First-principles data

Crystal, Space group, Theory, Spin magnetic moment of Mo [μB]
Ge3Mo5, "P6_3/mcm, No. 193", PBE0, 0.54
Mo2N, I41/amd, revPBE+D3, 0.00
potassium red bronze (KMo3O9), -, r²SCAN+D4, 0.00
MoF5 (molybdenum pentafluoride), "C2/m, No. 12", LAK, 0.49
monoclinic molybdenum dioxide, -, HSE06, 0.52
MoBr3 (molybdenum tribromide), "Pmmn, No. 59", MS2, 1.75
δ-molybdenum mononitride, "P6_3mc, No. 186", r²SCAN0, 0.65
GaMo4S8, "F-43m, No. 216", RPBE, 0.16